DFT results

Formula & System & Functional & O-H bond length of the most positive H [Å] & Zero-point energy [kJ/mol] \\
\hline
C$_{9}$H$_{8}$NO⁺ in water & singlet, protonated at phenolic O and ring N; ligand, in any protonation state: 8-hydroxyquinolinate & B3LYP-D4/C-PCM with no outer waters & 0.972 & 403.4 \\